Calculated properties

- Nb$_4$VC$_2$N$_3$ [Cm], -1% biaxial strain in the (001) plane: PET-OMat-S (machine-learned potential) average volume per atom 10.7 Å³ per atom
- ScAl$_3$O$_6$ [R3], on the lattice of ScGa3O6: PBEsol average nearest-neighbour interatomic distance 1.972 Å, average distance from the Al site to its 6 nearest neighbors 1.990 Å
- CaAl2ZrO6 [P4/mmm]: PBE0@PBE calculated minimum vertical band gap 5.156 eV
- TaTiRu2Co2 [Imm2]: r2SCAN longest Ru–neighbour distance in the first coordination sphere 2.920 Å
- W$_4$MoN$_5$ [Cm], -1% uniaxial strain along [100]: PET-MAD-S 1.6 (machine-learned potential) average volume per atom 10.1 Å³ per atom
- Mn$_2$P$_2$S$_3$Te$_3$, 2D sheet, +4% biaxial strain in its plane: PW91 net magnetic moment μ 0.88 Bohr magnetons per atom
- AgCu3OS [R3m]: PBE+U+D3 average electron effective mass 1.07 m_e
- 3C-GeC: r2SCAN average volume per atom 11.9 Å³ per atom
- AgIn$_2$Sn$_2$ [I4/mmm], +1% uniaxial strain along [110]: PBEsol average volume per atom 24.0 Å³ per atom
- Sn$_4$S$_4$Te$_3$Se, 2D sheet, +2% biaxial strain in its plane: PBEsol average nearest-neighbour interatomic distance 2.709 Å, out-of-plane distance between the outermost atoms 3.238 Å, shortest Se–neighbor distance in the first coordination shell 2.706 Å, longest Se–neighbour distance in the first coordination sphere 2.706 Å
- Cs$_2$TeBr$_6$ [Fm-3m], on the lattice of Cs2TeI6: LDA calculated minimum vertical band gap 2.445 eV
- InGaP$_2$ [Pmn2$_1$], +1.5% shear strain between [001] and [100]: GFN1-xTB (tight binding) strain-induced change in total energy 0.468 meV atom⁻¹, stress in shear 0.402 GPa
- rock salt InN [Fm-3m], on the lattice of HfN: PBE VRH Poisson's ratio 0.285, longitudinal sound velocity v$_l$ (polycrystalline) 6.937 km s⁻¹, v$_t$ (polycrystal) 3.805 km s⁻¹, elastic Debye temperature θ$_D$ 557.0 K [observed: unstrained InN (P63mc): Debye temperature 660 K (calorimetric, fit over narrow temperature range, heat capacity Debye fit)]
- Ge$_2$C$_3$ [R3m], -3% biaxial strain in the (0001) plane: rVV10 (remark: doubtful) density of states within about 0.2 eV of the Fermi energy 0.148 states/eV per atom
- tetragonal YOCl [P4/nmm]: LDA (remark: without LO-TO splitting) highest-frequency Γ mode without LO–TO splitting 536 cm⁻¹
- NaH [Fm-3m]: PBE+D4 static dielectric constant ε$_0$ 9.2